{"compound": "In3AsSb2", "space_group": "#119", "system": "(100) slab, film 6.8 angstroms in thickness", "method": "PET-MAD-S 1.6 (machine-learned potential)", "γ_surf [J/m2]": 0.51}
{"compound": "rock-salt PbTe", "space_group": "#225", "system": "(001) slab, film 9.7 angstroms in thickness", "method": "HSEsol", "calculated minimum direct band gap [eV]": 1.171, "measured": "bulk PbTe (rocksalt, Fm-3m): smallest direct gap = 0.32 eV (300 K)"}